compound; symmetry; system; theory; lattice parameter a [Å]; lattice parameter c [Å]; average of the 6 shortest interatomic distances from the doping site [Å]; change in average atomic volume [%]
In1 N6 Sc5; P-3m1; substitutional Zr on the Sc site (site 3 of 3), sublattice concentration 1/15; PBEsol; 3.193; 15.56; 2.235; 0.208